Simulation summary

Formula	Space group	Case	Functional	Cr Bader charge [e]	Magnetic moment on the Cr atom [Bohr magnetons]	V$_{rel}$ [Å^3]	Shortest chromium-cobalt distance [Å]	Shortest chromium-silicon distance [Å]
cobalt disilicide	Fm-3m	$\mathrm{Cr_{Si}}$ center	r²SCAN	0.84	0	0.4	2.25	2.66